Calculated properties

C3H3BrN2S3 (P2_1/m, No. 11) / rVV10 / directionally averaged hole effective mass (harmonic mean): 2.416 m₀
Ta2NbAsO10 (Cm, No. 8) / PBEsol (remark: doubtful) / directionally averaged hole effective mass (harmonic mean): 2.092 m₀
germanium disulfide (P4_12_12, No. 92) / r²SCAN / directionally averaged hole effective mass (harmonic mean): 0.859 m₀
tetragonal scheelite BVO, -0.8% (001) biaxial strain / r²SCAN / directionally averaged hole effective mass (harmonic mean): 1.201 m₀ / strain-induced change in total energy: 1.196 meV/atom / mean in-plane stress σ∥ (positive = tensile): -1.900 GPa
carbon (C2/m, No. 12), -0.5% axial strain in the [100] direction / vdW-DF2 / directionally averaged hole effective mass (harmonic mean): 0.559 m₀ / strain-induced change in total energy: 0.534 meV/atom / uniaxial normal stress (compression negative): -5.129 GPa; vs measured: unstrained C (diamond, Fd-3m): hole mass 1.1 m_e (300 K)
AgSc3As2Te2 (P-4m2) / optPBE-vdW / directionally averaged hole effective mass (harmonic mean): 1.472 m₀
Hf2ZrSn2S10 (P-3m1) / TASK / directionally averaged hole effective mass (harmonic mean): 1.240 m₀
Cs4Li3AgTi2Te8 (C2, No. 5) / r²SCAN / directionally averaged hole effective mass (harmonic mean): 0.872 m₀